Computed values

Compound & Method & Result \\
\hline
H-terminated diamond (111) under +3% strain & GGA-PBEsol & energy change upon grafting 0.000 eV per site \\
(H + I)/Si(111) at coverages θ_H = 2/3 and θ_I = 1/3 & VASP (PBE) & energy change upon grafting -0.247 eV per site; ionization potential 5.00 eV; electron affinity 4.42 eV \\